Computed values

Cu (110) (Fm-3m) on NbO2 (100) (I4_1/a) / r²SCAN+rVV10 (remark: this method failed a lab check: work of separation) / work of separation 1.12 J/m²
Ni3Sn4 (100) (C2/m) on RbLuO2 (10-11) (R-3m) / r²SCAN+rVV10 (remark: this method failed a lab check: work of separation) / work of separation 1.31 J/m²
CaHCl (001) (P4/nmm) on NaCl (100) (Fm-3m) / r²SCAN+rVV10 / work of separation 0.455 J/m² / shortest distance across 2.66 Å / interface dipole 0.595 eV
Al (100) (Fm-3m) on CdGeAs2 (110) (I-42d) / r²SCAN+rVV10 (remark: this method failed a lab check: work of separation) / work of separation 1.09 J/m²
KErTe2 (10-11) (R-3m) on InPO4 (010) (Cmcm) / r²SCAN+rVV10 / work of separation 1.28 J/m² / shortest distance across 2.26 Å / interface dipole -2.24 eV
I4/mmm Bi2O2Se(103) on Fd-3m Ge(110) / r²SCAN+rVV10 / work of separation 1.09 J/m² / shortest distance across 1.82 Å / interface dipole -0.636 eV
LiPd (10-11) (P-6m2) on Ru (10-11) (P6_3/mmc) / r²SCAN+rVV10 / work of separation 3.78 J/m² / shortest distance across 2.71 Å / contact potential -1.31 eV
BaAg5 (0001) (P6/mmm) on CdS (11-20) (P6_3mc) / r²SCAN+rVV10 (remark: this method failed a lab check: work of separation) / work of separation 1.10 J/m²
MoO2 (001) (P4_2/mnm) on V2C (110) (Pbcn), lattice match 2 / r²SCAN+rVV10 / work of separation 4.53 J/m² / shortest distance across 1.85 Å / contact potential 0.522 eV
Be (0001) (P6_3/mmc) on CaNb2O6 (100) (Pbcn) / r²SCAN+rVV10 (remark: this method failed a lab check: work of separation) / work of separation 0.380 J/m²
TmIn3 (100) (Pm-3m) on Bi2Ru2O7 (100) (Fd-3m) / r²SCAN+rVV10 / work of separation 3.47 J/m² / shortest distance across 2.03 Å / contact potential -0.665 eV
R-3m Sb2Te3(0001) on F-43m InP(111)B / r²SCAN+rVV10 / work of separation 0.432 J/m² / shortest distance across 3.16 Å / interface dipole -0.450 eV
Fd-3m LaRu2(110) on Im-3m W(110) / r²SCAN+rVV10 / work of separation 5.00 J/m² / shortest distance across 2.45 Å / contact potential -1.39 eV
LuNbO4 (010) (C2/c) on Cs2O (0001) (R-3m) / r²SCAN+rVV10 / work of separation 0.361 J/m² / shortest distance across 3.29 Å / interface dipole 2.16 eV
Im-3m Na(110) on Pna21 BiInO3(010) / r²SCAN+rVV10 (remark: this method failed a lab check: work of separation) / work of separation 1.15 J/m²
GeS (100) (Pnma) on Tb2O2Te (101) (I4/mmm) / r²SCAN+rVV10 / work of separation 0.778 J/m² / shortest distance across 1.87 Å / interface dipole 1.43 eV
InAs (110) (F-43m) on BAs (110) (F-43m) / r²SCAN+rVV10 / work of separation 1.25 J/m² / shortest distance across 2.07 Å / interface dipole -0.931 eV
CaO (100) (Fm-3m) on YN (100) (Fm-3m) / r²SCAN+rVV10 / work of separation 2.21 J/m² / shortest distance across 2.41 Å / interface dipole -1.15 eV
TlInSe2 (110) (I4/mcm) on WSe2 (0001) (P6_3/mmc) / r²SCAN+rVV10 / work of separation 0.257 J/m² / shortest distance across 3.56 Å / interface dipole -0.0921 eV
Ta (110) (Im-3m) on YCuO2 (10-10) (P6_3/mmc) / r²SCAN+rVV10 (remark: this method failed a lab check: work of separation) / work of separation 2.41 J/m²
FeNi3 (111) (Pm-3m) on Ti2GaN (0001) (P6_3/mmc) / r²SCAN+rVV10 / work of separation 5.05 J/m² / shortest distance across 2.36 Å / contact potential 0.0995 eV
ScPtSb (110) (F-43m) on AgInO2 (01-12) (R-3m), lattice match 2 / r²SCAN+rVV10 / work of separation 1.40 J/m² / shortest distance across 1.97 Å / interface dipole -0.504 eV
P-3m1 SnS2(0001) on R-3m RbPrSe2(10-14) / r²SCAN+rVV10 / work of separation 0.306 J/m² / shortest distance across 3.43 Å / interface dipole 0.520 eV
P63mc CdS(10-10) on P63/mmc MoTe2(0001) / r²SCAN+rVV10 / work of separation 0.280 J/m² / shortest distance across 3.38 Å / interface dipole 0.430 eV